First-principles data

- amorphous InGaZnO4 (cooled at 3 K/ps), Ga atom (bonded to 4 O; 3.93 Å from the defect) at interstitial H (charge -1; as a hydroxyl; nearest metals Zn at 2.3 Å, Ga at 2.3 Å, In at 2.5 Å, Ga at 2.8 Å and In at 2.8 Å): DFT-r2SCAN (remark: such values missed their lab check; a learned potential made the glass; it may ionize in a larger cell; metals trap two of the electrons, and in HSE06 such forms are almost never as stable as charge +1) ⁷¹Ga quadrupolar coupling constant C_Q -12.1 MHz, quadrupole asymmetry parameter η 0.39